First-principles data

Calculations on CsSc₂S₃ (P3̄m1) with DFT (PBEsol) yield a weighted surface energy γ̄ (Wulff shape) of 0.38 J m-2, an area fraction of the dominant facet family in the Wulff shape of 80 %, an equilibrium crystal shape (ECS) flatness of 1.25, an elongation ratio of the Wulff shape of 1, a sphericity of the Wulff shape of 0.84 and an E_f of a 5 nm nanoparticle of -1.771 eV/atom.
Calculations on a neutral N-site vacancy (V(N)) in ordered LaW₀.₅Mo₀.₅N₃ (C2) with r2SCAN meta-GGA yield a total magnetic moment change ΔM upon vacancy formation of 1 Bohr magnetons.